DFT results

Sr2O(CO3) (Amm2, no. 38) by LDA => maximum longitudinal piezoelectric modulus e_max 0.36 C/m², highest effective piezoelectric coefficient d33 along any direction 6.8 pC/N, maximum piezoelectric voltage constant g33 over all directions 53.0 mV m/N, largest shear piezoelectric strain coefficient in any orientation 12.5 pC/N, hydrostatic piezoelectric coefficient dh 0.4 pC/N, maximum thickness-extensional electromechanical coupling coefficient k_t² 0.9 %